Calculated properties

* VSrTeO6 in P-31c: r²SCAN volume 13.7 Å³ per atom
* GaNdTe2 in Pmc21: r2SCAN+rVV10 volume 29.9 Å³ per atom
* InLaO in P4/nmm: r²SCAN volume 23.9 Å³ per atom
* LaIn7Ga24O48 in Cm: B3LYP volume 12.4 Å³ per atom
* U3Sr4BaO14 in Cmce: HSE06 volume 16.1 Å³ per atom
* Zr8C4N3 in R-3m: r²SCAN volume 13.5 Å³ per atom
* AsSe2 in C2: r2SCAN+D4 volume 27.1 Å³ per atom
* PtZn15O16 in Cm: r2SCANh volume 11.9 Å³ per atom
* Sr2NiZn in R3m: r2SCAN+rVV10 volume 30.7 Å³ per atom
* Bi3InS6 in R3m: rev-vdW-DF2 volume 25.2 Å³ per atom
* defect chalcopyrite HgGa2Te4 in I-4: r2SCAN+rVV10 volume 31.8 Å³ per atom
* Au5Pd3 in Cmmm: r²SCAN volume 16.5 Å³ per atom
* chalcopyrite zinc tin phosphide: r²SCAN volume 22.6 Å³ per atom
* Al2Cu2TeS3 in C2: r²SCAN volume 20.3 Å³ per atom
* CuPt3Sc4 in Pm: r²SCAN volume 18.4 Å³ per atom
* Ru2TaSc in Fm-3m: PBEsol volume 15.5 Å³ per atom